1. Al4 As3 Bi2 In1 (Imm2): TASK hole mass (harmonic mean over directions) 0.196 m_e
2. ordered Si1.5Ge0.5C3 (Cm): GGA-PBEsol hole mass (harmonic mean over directions) 0.373 m_e, shear modulus (Hill average) 113.7 GPa, Young's modulus (Hill average) 288.0 GPa, highest zone-centre vibration of the computed cell 948.2 cm⁻¹, Poisson's ratio (Hill average) 0.266, Vickers hardness (empirical estimate) 17.17 GPa
3. CsTlCu2BrCl3 (P1): r²SCAN hole mass (harmonic mean over directions) 2.382 m_e, highest zone-centre vibration of the computed cell 382.1 cm⁻¹, energy of mixing from CsTlCu2Cl4 and CsTlCu2Br4 in the I222 structure -0.017 meV/atom
4. H2 Rb1 Si1 (C2): DFT-LDA hole mass (harmonic mean over directions) 2.199 m_e
5. sodium lithium nitride Na2LiN9 (C2/m): r²SCAN hole mass (harmonic mean over directions) 2.195 m_e, highest zone-centre vibration of the computed cell 2197 cm⁻¹, energy of mixing from LiN3 and NaN3 in the C2/m structure 7.559 meV/atom
6. Li1 O6 Pb1 Sc1 Sn1 (R3): r²SCAN (remark: doubtful) hole mass (harmonic mean over directions) 2.380 m_e
7. Ta-Mn-Fe-Sn compound TaMnFeSn (F-43m): SCAN hole mass (harmonic mean over directions) 0.512 m_e
8. magnesium mercury zinc telluride MgHg2ZnTe4 (I-42m): DFT-LDA hole mass (harmonic mean over directions) 0.092 m_e
9. lithium sodium gallium sulfide LiNaGa2S4 (I-4): r²SCAN hole mass (harmonic mean over directions) 0.715 m_e, highest zone-centre vibration of the computed cell 365.4 cm⁻¹
10. KClF2 (P63/mmc): GAM (remark: doubtful) hole mass (harmonic mean over directions) 3.535 m_e
11. Ga4 Ge4 S3 Te1 (Pm): r2SCAN+rVV10 hole mass (harmonic mean over directions) 0.205 m_e, shear modulus (Hill average) 22.49 GPa, Young's modulus (Hill average) 55.93 GPa, highest zone-centre vibration of the computed cell 321.8 cm⁻¹, energy of mixing from GaGeTe and GaGeS in the R-3m structure 9.448 meV/atom, Poisson's ratio (Hill average) 0.243
12. Sc2Hf2O5Se2 (I4/mmm): r²SCAN hole mass (harmonic mean over directions) 0.544 m_e
13. AgInGa4Te4Se4 (P-42m): GGA-PBEsol hole mass (harmonic mean over directions) 0.163 m_e, shear modulus (Hill average) 16.76 GPa, Young's modulus (Hill average) 43.43 GPa, elastic constant C11 58.26 GPa, elastic constant C12 42.15 GPa, elastic constant C13 23.22 GPa
14. KRbLiVTe4 (I-4): r2SCAN+SOC hole mass (harmonic mean over directions) 1.163 m_e
15. I6 Li2 Te1 (R-3): optB88-vdW hole mass (harmonic mean over directions) 1.409 m_e
16. rubidium cesium telluride RbCsTe (P4/nmm): r²SCAN hole mass (harmonic mean over directions) 1.655 m_e